Simulation summary

compound  symmetry  theory  result
Ba2O3Zn  C2/c  HSE06 hybrid DFT  phonon thermal conductivity along a at 300 K from the BTE with HSE06 force constants 1.62 W/mK; lattice thermal conductivity κb at 300 K from HSE06 BTE calculations 1.56 W/mK; lattice thermal cond. κ_latt ∥ c (T = 300 K, HSE06, Boltzmann eq.) 1.78 W/mK; phonon mean free path at 50% cumulative lattice thermal conductivity at 300 K (BTE, HSE06) 24.3 nm; average isotopically pure lattice thermal conductivity at 300 K (BTE, HSE06) 1.66 W/mK; fractional four-phonon scattering rate Γ4/Γ_tot of heat-carrying phonons at 300 K from the HSE06 Boltzmann transport equation (BTE) 9.8 %
GeS4Zn2  I-42m  r2SCAN meta-GGA  mean atomic volume 21.2 Å³/atom
Al2B2Co3  P2/m  r2SCAN meta-GGA  bulk modulus 205 GPa
B4MoTi3W2  Amm2  r2SCAN meta-GGA  formation energy -0.68 eV atom⁻¹
CdInPS  R3m  HSE06 hybrid DFT  formation energy -0.54 eV atom⁻¹
Sc2TaC2  C2/c  the Boltzmann equation for a metal (r2SCAN, scaled by Ziman's formula, with PBEsol's spin-orbit correction)  phonon-limited electrical resistivity at 77 K from the Ziman formula 2.16 μΩ·cm
AgCuGa2Se2Te2  C2  r2SCAN+rVV10  mass density 5.86 g/cc; E_compound − E_competing phases 34 meV atom⁻¹; cohesive energy 3.37 eV atom⁻¹
YHg  Pm-3m  r2SCAN meta-GGA  bulk modulus 74 GPa
Cd2Hg2MgTe5  R3m  r2SCAN+rVV10  bulk modulus 42 GPa
AsIn3S3  Cm  Boltzmann equation in r2SCAN+rVV10  wave-like tunneling fraction of the lattice thermal conductivity at 300 K from the Boltzmann transport equation with r2SCAN 3.09 %; κL anisotropy (max/min) at 300 K from the r²SCAN phonon BTE 2.92; r2SCAN BTE phonon thermal conductivity κph in the direction of poorest heat conduction at 300 K 1.27 W/mK; average relative linewidth ⟨Γ/ω⟩ at 300 K from the r2SCAN phonon Boltzmann equation 2.55 %; average lattice thermal conductivity at 300 K (r2SCAN+rVV10) 2.48 W/mK
MnSi2Sm(061) slab  Cmcm  r2SCAN meta-GGA  E_surf 1.17 J m⁻²
ordered In0.25Ga0.75Te  P6_3mc  perturbation theory (r2SCAN)  high-frequency dielectric constant ε∞ used in the AMSET calculation 8.6